DFT results

Ca2In3Sn3 (space group Pmmm, orthorhombic) was studied in r2SCAN meta-GGA, where its number of electrons in occupied 5p states per Sn atom equals 2.8 and its E_F-referenced center of mass of the occupied Sn 5p partial DOS equals -2.59 eV.

Ca3PtAu3 (space group C2/m, monoclinic) was studied in r2SCAN meta-GGA, where its number of electrons in occupied 5d states per Pt atom equals 9.4, its E_F-referenced center of mass of the occupied Pt 5d partial DOS equals -2.64 eV, its number of electrons in occupied 5d states per Au atom equals 9.8 and its E_F-referenced center of mass of the occupied Au 5d partial DOS equals -4.71 eV.

Within r²SCAN+rVV10, Cs4SnO4 (space group P21/c, monoclinic) is found to have a number of electrons in occupied 2p states per O atom of 5.2 and a normalized first moment of the occupied O 2p projected density of states about the VBM of -0.79 eV.

ZrCoGa (space group P-62m, hexagonal) was studied in r2SCAN meta-GGA, where its number of electrons in occupied 4d states per Zr atom equals 3.1, its E_F-referenced center of mass of the occupied Zr 4d partial DOS equals -2.23 eV, its number of electrons in occupied 3d states per Co atom equals 7.9, its E_F-referenced center of mass of the occupied Co 3d partial DOS equals -1.87 eV, its number of electrons in occupied 4s states per Ga atom equals 1.1 and its E_F-referenced center of mass of the occupied Ga 4s partial DOS equals -6.85 eV.

Within r2SCAN meta-GGA, La2Zn5Si3 (space group P-4m2, tetragonal) is found to have a number of electrons in occupied 3p states per Si atom of 3.1 and an E_F-referenced center of mass of the occupied Si 3p partial DOS of -3.92 eV.

In2VF4 (space group Pbam, orthorhombic) was studied in r²SCAN+U, where its number of electrons in occupied 5s states per In atom equals 1.6, its E_F-referenced center of mass of the occupied In 5s partial DOS equals -3.81 eV, its number of electrons in occupied 5p states per In atom equals 0.7, its E_F-referenced center of mass of the occupied In 5p partial DOS equals -4.81 eV, its number of electrons in occupied 3d states per V atom equals 3.4 and its E_F-referenced center of mass of the occupied V 3d partial DOS equals -1.17 eV.

SrCaHgP2 (space group Cmc21, orthorhombic) was studied in r²SCAN+rVV10, where its number of electrons in occupied 5d states per Hg atom equals 9.9, its normalized first moment of the occupied Hg 5d projected density of states about the VBM equals -7.55 eV, its number of electrons in occupied 3p states per P atom equals 4.7 and its normalized first moment of the occupied P 3p projected density of states about the VBM equals -2.06 eV.

Within r2SCAN meta-GGA, LaGa6 (space group P4/nbm, tetragonal) is found to have a number of electrons in occupied 5d states per La atom of 2.3, an E_F-referenced center of mass of the occupied La 5d partial DOS of -2.55 eV, a number of electrons in occupied 4f states per La atom of 0.2, an E_F-referenced center of mass of the occupied La 4f partial DOS of -1.95 eV, a number of electrons in occupied 4s states per Ga atom of 1.0 and an E_F-referenced center of mass of the occupied Ga 4s partial DOS of -6.76 eV.

NaTl2BiF6 (space group P21/c, monoclinic) was studied in r2SCAN meta-GGA, where its number of electrons in occupied 6s states per Tl atom equals 1.9, its normalized first moment of the occupied Tl 6s projected density of states about the VBM equals -2.30 eV, its number of electrons in occupied 6p states per Tl atom equals 0.4, its normalized first moment of the occupied Tl 6p projected density of states about the VBM equals -2.86 eV, its number of electrons in occupied 6s states per Bi atom equals 1.8 and its normalized first moment of the occupied Bi 6s projected density of states about the VBM equals -7.08 eV.

Within r2SCAN meta-GGA, BaAu6Ge2 (space group P4/mmm, tetragonal) is found to have a number of electrons in occupied 5p states per Ba atom of 6.0, an E_F-referenced center of mass of the occupied Ba 5p partial DOS of -13.55 eV, a number of electrons in occupied 5d states per Au atom of 9.7, an E_F-referenced center of mass of the occupied Au 5d partial DOS of -4.47 eV, a number of electrons in occupied 4s states per Ge atom of 1.6 and an E_F-referenced center of mass of the occupied Ge 4s partial DOS of -8.81 eV.

K2LaCdF8 (space group Pmmm, orthorhombic) was studied in r2SCAN meta-GGA, where its number of electrons in occupied 4d states per Cd atom equals 10, its normalized first moment of the occupied Cd 4d projected density of states about the VBM equals -4.77 eV, its number of electrons in occupied 2p states per F atom equals 5.6 and its normalized first moment of the occupied F 2p projected density of states about the VBM equals -1.42 eV.

Eu2(AsO4)(CO3) (space group P-1) was studied in r2SCAN meta-GGA, where its number of electrons in occupied 5d states per Eu atom equals 0.9, its E_F-referenced center of mass of the occupied Eu 5d partial DOS equals -5.42 eV, its number of electrons in occupied 4f states per Eu atom equals 6.5, its E_F-referenced center of mass of the occupied Eu 4f partial DOS equals -0.71 eV, its number of electrons in occupied 2p states per C atom equals 1.4 and its E_F-referenced center of mass of the occupied C 2p partial DOS equals -7.65 eV.